At the HSE12s+SOC level, BaAgN2 [P4/mmm] (fixed BaAgO2 cell) shows a calculated VBM–CBM gap of 0.0 eV.
According to HSE06, Y2Se3 [R-3c] has a calculated VBM–CBM gap of 2.9 eV.